First-principles data

open-framework Si (Si24) (No. 63), +0.8% uniaxial strain along [001]; GLLB-SC; harmonic mean of the directional hole effective masses 0.315 m₀; vs experimental value: unstrained Si (phase not stated): hole mass = 0.16 m_e (lowest hole mass)
Cs3TaSe4 (I-42m), at 1.5 GPa; r2SCAN; harmonic mean of the directional hole effective masses 2.072 m₀
Pb$_{3}$Sn$_{2}$CdS$_{6}$ (No. 12); MGGAC (remark: doubtful: the gap is so narrow that the bands may be inverted); harmonic mean of the directional hole effective masses 0.137 m₀
Ga$_{2}$AlB$_{2}$As$_{5}$ (No. 1); LDA; harmonic mean of the directional hole effective masses 0.183 m₀
C$_{6}$Br$_{6}$ (No. 14), +0.75% biaxial strain in the (100) plane; r2SCAN+D3(BJ)-ATM+SOC; harmonic mean of the directional hole effective masses 2.353 m₀
CaLi$_{4}$Sb$_{2}$ (No. 166); PBEsol; harmonic mean of the directional hole effective masses 0.267 m₀
Mg3Cd3S4Se2 (P3m1), -3% biaxial strain in the (0001) plane; GAM; harmonic mean of the directional hole effective masses 0.511 m₀; E(ε) − E(0) 14.68 meV/atom; mean biaxial stress (tension positive) -2.885 GPa
Ba3CdO4 (Amm2); WC (remark: doubtful: the gap is so narrow that the bands may be inverted); harmonic mean of the directional hole effective masses 0.801 m₀
Au2HgSiS3Se (Cm); LDA (remark: doubtful: the gap is so narrow that the bands may be inverted); harmonic mean of the directional hole effective masses 0.338 m₀
MgCdZnHgTe$_{4}$ (No. 25), +1% uniaxial strain along [010]; r2SCAN; harmonic mean of the directional hole effective masses 0.233 m₀; E(ε) − E(0) 0.411 meV/atom; applied uniaxial stress (σ > 0 for tension) 0.431 GPa
GaAl$_{4}$AsSb$_{4}$ (No. 44); r2SCAN; harmonic mean of the directional hole effective masses 0.184 m₀
NaMg$_{2}$AlSeS$_{3}$ (No. 8), -2% biaxial strain in the (010) plane; r2SCAN (remark: doubtful); harmonic mean of the directional hole effective masses 1.731 m₀
wurtzite CdSe (P63mc); optB88-vdW; harmonic mean of the directional hole effective masses 0.154 m₀; vs experimental value: hole mass = 0.6 m_e
ordered RbTe0.5Se0.5S2 (P1, No. 1), +2.4% uniaxial strain along [001]; r2SCAN+D3(BJ)-ATM; harmonic mean of the directional hole effective masses 1.298 m₀; E(ε) − E(0) 0.719 meV/atom; applied uniaxial stress (σ > 0 for tension) 0.308 GPa
tetragonal SrSnO3 (I4/mcm), -1.5% biaxial strain in the (001) plane; N12 (remark: doubtful); harmonic mean of the directional hole effective masses 1.696 m₀
CdHg$_{3}$MgSe$_{5}$ (No. 20); r2SCAN; harmonic mean of the directional hole effective masses 0.120 m₀; energy relative to the Imm2 ordering 0.815 meV/atom
Ca$_{2}$BiNbO$_{6}$ (No. 12), -3% uniaxial strain along [010], other dimensions held; r2SCAN; harmonic mean of the directional hole effective masses 0.523 m₀; E(ε) − E(0) 9.545 meV/atom; applied uniaxial stress (σ > 0 for tension) -6.993 GPa
Na$_{9}$AsTe$_{3}$ (No. 221); HSE06 (remark: doubtful); harmonic mean of the directional hole effective masses 0.990 m₀
RbScTe2 (P63/mmc); PBEsol; harmonic mean of the directional hole effective masses 0.312 m₀; shear modulus (VRH average) 18.85 GPa; E$_{Hill}$ 47.40 GPa; second-order elastic constant C$_{11}$ 55.01 GPa; second-order elastic constant C$_{12}$ 21.03 GPa
CH$_{4}$N$_{2}$Se (No. 113), +3% biaxial strain in the (001) plane; LDA (remark: doubtful); harmonic mean of the directional hole effective masses 2.353 m₀
C4H8N10O8 (P-1), -1.6% biaxial strain in the (010) plane; rVV10 (remark: doubtful); harmonic mean of the directional hole effective masses 4.262 m₀
Bi$_{2}$WO$_{6}$ (No. 41), +1% biaxial strain in the (100) plane; PBEsol; harmonic mean of the directional hole effective masses 3.999 m₀; E(ε) − E(0) 1.071 meV/atom; mean biaxial stress (tension positive) 1.198 GPa
Bi$_{2}$Te$_{3}$ (No. 164), -2% biaxial strain in the (0001) plane; r2SCAN+D3(BJ); harmonic mean of the directional hole effective masses 0.337 m₀; E(ε) − E(0) 6.409 meV/atom; mean biaxial stress (tension positive) -1.464 GPa; vs experimental value: unstrained Bi2Te3 (R-3m): hole mass = 0.21 m_e (300 K)
MgZn2Cl6 (C2/m); rVV10 (remark: doubtful); harmonic mean of the directional hole effective masses 1.505 m₀
HfSSe (No. 12), at 3 GPa; vdW-DF2; harmonic mean of the directional hole effective masses 0.448 m₀
BaAg$_{2}$SiS$_{3}$Se (No. 35); r2SCAN; harmonic mean of the directional hole effective masses 0.510 m₀; energy relative to the Cm ordering 1.354 meV/atom
Sr$_{2}$Ti$_{3}$O$_{8}$ (No. 12); r2SCAN; harmonic mean of the directional hole effective masses 2.143 m₀
Rb$_{2}$LiAsF$_{6}$ (No. 225); PBEsol (remark: doubtful); harmonic mean of the directional hole effective masses 2.539 m₀
Cd2Pb2S2SeTe (Amm2); PBEsol; harmonic mean of the directional hole effective masses 0.489 m₀
Zn3AsCl3 (Pm); optB88-vdW; harmonic mean of the directional hole effective masses 0.285 m₀
chalcopyrite LiGaSe$_{2}$; vdW-DF-C09; harmonic mean of the directional hole effective masses 0.445 m₀
stillwellite-type CaBPO$_{5}$; r2SCAN; harmonic mean of the directional hole effective masses 1.365 m₀; median of the energy distribution of optical transitions 13.77 eV